r2SCAN meta-GGA predicts that LaRuRhAs2 (I-4m2) has a mean imaginary dielectric constant ε₂ due to interband transitions at wavelengths of 800 to 2500 nm of 23.
r2SCAN meta-GGA gives TaP2 (C2/m) a V_zz at the Ta nucleus of -12.9 ×10²¹ V/m², a η_Q(Ta) of 0.84, a Ta NQCC (absolute value) of 989 MHz and a highest zero-field quadrupole resonance frequency of the Ta nuclei of 196 MHz.